1. Bi(NO₃)₃ (P2₁/c): r2SCAN+rVV10 enthalpy of formation -0.54 eV/atom
2. Pt6Zn5In (Immm): r²SCAN Drude plasma energy ħΩ_p 6.92 eV, vF,rms 11.9 ×10⁵ m/s, ρ·λ 12.8 ×10⁻¹⁶ Ω m², minimum unscreened plasma frequency 6.12 eV, plasma frequency along the direction where it is highest 8.21 eV, ρλ along the most favorable axis 9.10 ×10⁻¹⁶ Ω m²